Calculations on a (001)-oriented SrPt₄Ga₂ surface (No. 136) (4.0 Å film) with DFT (r2SCAN) yield a work function of 3.9 eV.

With PBEsol+DMFT, we obtain for a vanadium-on-Au substitution (next to 9 Au and 3 Sn) in Au₅Sn (No. 155) (1 in 20) a long-time d-shell moment in the paramagnet (maximum over sites) of 3.322 μ_B and a largest equal-time local magnetic moment of any d shell of 3.527 μ_B.

Calculations on Sr₂CuSi (No. 160) with PET-OMAD-S (machine-learned potential) yield a lowest optical phonon frequency at Γ (imaginary shown as negative) of 125.5 cm-1.

Calculations on a neutral missing Ca atom (v_Ca) in Ca₂Au₄AgAl₃ (No. 115) (30-atom cell, from the pure elements) with BEEF-vdW (remark: doubtful: it includes the strain energy of another functional's geometry) yield an energy of formation of 2.8 eV.

With MVS, we obtain for PdAg₈ (No. 139) a computed bandgap energy of 0.0 eV.

With DFT (r2SCAN), we obtain for a film, in (101) orientation, of Sr₂Sb₂Te (about 12 Å thick (on the ordered crystal's own axes), with Nb for the outermost Sb) a work function of 2.8 eV.

With DFT (r2SCAN), we obtain for Ir2Ni8Zn (C2/m) a unit-cell edge length a of 12.74 Å, a b-axis length of 3.597 Å, a unit-cell parameter c of 5.683 Å, a ρ_calc of 12.22 g/cm^3, an average nearest-neighbor distance ⟨d_NN⟩ of 2.475 Å and a conventional unit-cell parameter β of 106.4 °.

With rVV10, we obtain for an atomically thin sheet of Ta₂CSb₂ (No. 166) (3 layers) (remark: doubtful) a work function of 4.5 eV.

Calculations on a (100)-oriented Co₄PtNi₈ surface (No. 12) (3.9 Å film) with DFT (PBEsol) yield a net magnetic moment μ of 1.1 μB per atom.

With vdW-DF2, we obtain for Sc₂Pt₉Ni (No. 123) a mean density of states in a window of roughly ±0.4 eV centred on E_F of 0.964 states/eV per atom.

With vdW-DF-cx, we obtain for a neutral Ga vacancy (next to 4 As) in InGa3PAs3 (Pmm2) (32-atom cell, from the pure elements) (remark: doubtful: it includes the strain energy of another functional's geometry) an energy of formation of 3.0 eV.

With PBEsol+DMFT, we obtain for VW2B2 (P4/mbm) a long-time d-shell moment in the paramagnet (maximum over sites) of 0.160 μ_B and a largest equal-time local magnetic moment of any d shell of 1.734 μ_B.

With DFT (r2SCAN), we obtain for neutral In on the Zn site (In_Zn) in Rh₄NiZnIn₂ (No. 123) (32-atom cell) a mean density of states in a window of roughly ±0.4 eV centred on E_F of 0.454 states/eV per atom, a spin polarization P close to the Fermi level of -34.04 %, a net spin magnetisation per cell of 7.681 μ_B and a highest spin magnetic moment among all atomic sites of 1.137 μ_B.

With MS-PBEl, we obtain for a (100)-oriented ordered Mg₀.₅Cd₀.₅S surface (No. 33) (7.1 Å film) an electron affinity (EA) of 3.4 eV.

With DFT (PBEsol), we obtain for SrTiF₆ (No. 225) a volume per atom of 19 Å3/atom.

Calculations on the (001) surface of NbW (P4/nmm) (6.5 Å film) with DFT (LDA) yield a work function of 4.1 eV.

Calculations on neutral Ir on the Al site (Ir_Al) in Ir₇Al (No. 225) (32-atom cell) with optPBE-vdW yield a mean density of states in a window of roughly ±0.4 eV centred on E_F of 0.879 states/eV per atom.

Calculations on Au substituting for Mg in MgLaCuZn (F-43m) (1 in 8) with r²SCAN+SOC yield a mean density of states in a window of roughly ±0.4 eV centred on E_F of 0.530 states/eV per atom.

Calculations on Rb substituting for Ba in BaPt2In (P63/mmc) (1 in 8) with DFT (PBEsol) yield a substitutional energy of 1.9 eV.

With r²SCAN+D3(BJ), we obtain for a (100)-oriented K₂CdGeSe₄ surface (No. 121) (11.9 Å film) an electron affinity (EA) of 3.6 eV.

Calculations on Ac₄CoCl₅ (No. 12) with MVS yield a mean density of states in a window of roughly ±0.4 eV centred on E_F of 0.370 states/eV per atom.

Calculations on Li₂UF₈ (No. 139) with LDA+U+SOC yield a volume per atom of 11 Å3/atom.

Calculations on a Hf-on-Mn substitution (Hf_Mn) in Heusler Co₂MnGa (No. 225) (12.5% Hf) with DFT (PBEsol) yield a mean density of states in a window of roughly ±0.4 eV centred on E_F of 0.637 states/eV per atom, a spin polarization P close to the Fermi level of 59.93 %, a net spin magnetisation per cell of 29.45 μ_B and a highest spin magnetic moment among all atomic sites of 2.745 μ_B.

Calculations on a (110)-oriented Pb₄SnS₅ surface (No. 12) (7.8 Å film) with HISS+SOC (remark: doubtful: it includes the strain energy of another functional's geometry) yield a surface energy of 0.2 J m⁻².

Calculations on a (100)-oriented NiAs-type IrSn surface (10.0 Å film) with DFT (PBEsol) yield a work function of 4.8 eV.

Calculations on Cr₂Rh₅ (No. 15) with MACE-MPA-0 (machine-learned potential) yield a volume per atom of 13 Å3/atom.

With hybrid DFT (HSE06), we obtain for a (100)-oriented SrSnS₂ surface (No. 11) (8.4 Å film) an electron affinity (EA) of 2.8 eV.

Calculations on Hf₃Ti₃C₂N₄ (No. 99) with DFT (r2SCAN) yield a unit-cell edge length a of 3.120 Å and a unit-cell parameter c of 13.44 Å.

With DFT (PBEsol), we obtain for the (100) surface of TiPd7 (I4/mmm) (5.8 Å film) a mean density of states in a window of roughly ±0.2 eV centred on E_F of 0.988 states/eV per atom.

With r²SCAN+D3(BJ), we obtain for PtTa₂S₄Se₂ (No. 12) an average interlayer spacing of 5.961 Å.

Calculations on a (100)-oriented CaRhPtGa₂ surface (No. 129) (4.2 Å film) with r²SCAN+rVV10 (remark: doubtful) yield a mean density of states in a window of roughly ±0.2 eV centred on E_F of 0.575 states/eV per atom.

With DFT (r2SCAN), we obtain for a Rb-on-Cs substitution (Rb_Cs) (site 2 of 3) in ordered Cs₁.₅K₀.₅S (No. 115) (1 in 12) a substitutional energy of 0.1 eV.